Compound  Space group  Case  Method  Strain energy Es [meV atom⁻¹]  Average of the two in-plane principal stresses (tension taken as positive) [GPa]
In2Al3As2Sb3  R3m  ε_biax = -4.5% in the (0001) plane  r2SCAN meta-GGA  49.23  -6.398